Task: estimate the DFT (PBEsol) result for VMnCoSi (F-43m).
Answer: formation energy from the elements -0.55 eV atom⁻¹

Q: What does HSE06 hybrid DFT give for a (11-20)-oriented surface of Ti2InS (R3m, No. 160) (10.0 Å thin film)?
A: The calculated bandgap energy is 0.00 eV.